{"compound": "ordered In0.4Ga0.4Al0.2P0.2As0.8", "space_group": "Cm", "method": "vdW-DF", "remark": "doubtful: it includes the strain energy of another functional's geometry", "mixing enthalpy with respect to Imm2 Ga4AlPAs4 and Imm2 In4AlPAs4 [meV per atom]": 9.034}